Crystal  Space group  Case  Theory  Remark  Surface energy [J/m²]
MgAg3(0001) slab  No. 194  9.5 Å thick film  r²SCAN  doubtful: the k-mesh, or the interpolation on it, may be too coarse  0.91
HfAuAg(110) slab  No. 123  7.5 Å thick film  PBEsol  -  1.42
CoNiTe4(010) slab  No. 12  5.7 Å thick film  r²SCAN  doubtful: it includes the strain energy of another functional's geometry  0.72
Fe11Si(010) slab  No. 65  5.9 Å thick film  MACE-MPA-0 (machine-learned potential)  -  2.58
Co2Hf3Ge4(010) slab  No. 12  4.0 Å thick film  LDA  doubtful: it includes the strain energy of another functional's geometry  1.88
AgAu3Sn(001) slab  No. 15  9.7 Å thick film  PBEsol  doubtful: the cells may differ in a second way, such as a distortion that only some of them made, so their differences needn't come from the stated change  0.68
Ba2CuO3(100) slab  No. 71  9.4 Å thick film  HSE06  doubtful: it includes the strain energy of another functional's geometry  1.23
Ta2CN(110) slab  No. 36  12.4 Å thick film  WC  doubtful: it includes the strain energy of another functional's geometry  3.04
Ca2MgAg3(10-10) slab  No. 164  4.3 Å thick film  r²SCAN  -  0.77
CaCu2GaGe  Imm2  (100) surface, 12.0 Å film  HSE06  doubtful: it includes the strain energy of another functional's geometry  1.00
LaIr4Ge6(001) slab  No. 121  8.9 Å thick film  r2SCAN+SOC  -  1.17
Zr2ZnAl  I4/mmm  (100) surface, 6.4 Å film  r²SCAN  -  1.66
PtSi2(110) slab  No. 58  12.3 Å thick film  TM  doubtful: it includes the strain energy of another functional's geometry  1.42
CoPdNi2  P-6m2  (11-20) surface, 5.1 Å film  EAM (force field)  -  1.87
Ag4CuIn  Amm2  (010) surface, 5.9 Å film  HSE06  doubtful: it includes the strain energy of another functional's geometry  0.78
Cr2Co(101) slab  No. 139  9.4 Å thick film  r²SCAN  -  3.53